Q: What does r2SCAN give for Nb6CrGa2 in #189?
A: The Bader partial charge averaged over Nb sites is 0.52 e, the Bader partial charge averaged over Cr sites is -0.83 e and the Bader partial charge averaged over Ga sites is -1.13 e.

Q: What does r2SCAN give for SrCoPH in P4/nmm?
A: The Bader partial charge averaged over Sr sites is 1.45 e, the Bader partial charge averaged over Co sites is 0.13 e, the Bader partial charge averaged over P sites is -0.84 e and the Bader partial charge averaged over H sites is -0.74 e.

Q: What does r2SCAN give for KCd4P3 in #166?
A: The Bader partial charge averaged over K sites is 0.79 e, the Bader partial charge averaged over Cd sites is 0.59 e and the Bader partial charge averaged over P sites is -1.05 e.

Task: estimate the r2SCAN result for Co2Ir in #12.
Answer: Bader partial charge averaged over Co sites 0.26 e and Bader partial charge averaged over Ir sites -0.52 e